Calculated properties

DFT (PBEsol) gives a neutral vacant selenium site in CsCuSe (Cmcm) (relative to the pure elements, supercell of 36 atoms) a defect formation energy of 3.30 eV.

PBEsol+D3(BJ) predicts that ZrGe$_{3}$ (Cmcm) (remark: without LO-TO splitting) has a top optical phonon of 279 cm⁻¹.

DFT (PBEsol) predicts that the (10-10) surface of KFeMo2O8 (P-3m1) (4.9 Å film) (remark: doubtful) has a work function of 4.81 eV.

PET-OMat-S (machine-learned potential) gives ordered Hf$_{0.5}$Zr$_{0.5}$Au (P4mm) a shear modulus (Hill average) of 62.86 GPa, a Young's modulus (Hill average) of 162.9 GPa, an elastic constant C11 of 182.6 GPa, an elastic constant C12 of 118.9 GPa, an elastic constant C13 of 99.49 GPa and an elastic constant C33 of 195.2 GPa.